Simulation summary

harmonic transition-state theory on optB88-vdW//rev-vdW-DF2 predicts that the reaction HfCp2* → Hf(Cp)* + (Cp)* on Hf/N-terminated HfN(100) (remark: the same calculation in rev-vdW-DF2 missed its lab check on barriers; DFT didn't follow the whole path) has a log10(k_f/s⁻¹) at 200 °C of 3.4, a log10(k_f/s⁻¹) at 300 °C of 5.2, a log10(k_f/s⁻¹) at 400 °C of 6.5 and a common logarithm of the rate constant of the back reaction in s⁻¹ per site, at 300 °C and unit coverages of 5.1.
harmonic transition-state theory on optB88-vdW//rev-vdW-DF2 gives the Rh(CH2CHCH2)(CO)2* + H* → Rh(CO)2* + CH3CHCH2* step on the (100) surface of Rh (remark: the same calculation in rev-vdW-DF2 missed its lab check on barriers; the saddle is only one stage's, and another may be higher; DFT didn't follow the whole path) a log10 of the forward rate constant in s⁻¹ at 200 °C, per site at unit coverages of 5.5, a log10 of the forward rate constant in s⁻¹ at 300 °C, per site at unit coverages of 6.9, a log10 of the forward rate constant in s⁻¹ at 400 °C, per site at unit coverages of 7.9 and a common logarithm of the rate constant of the back reaction in s⁻¹ per site, at 300 °C and unit coverages of 6.1.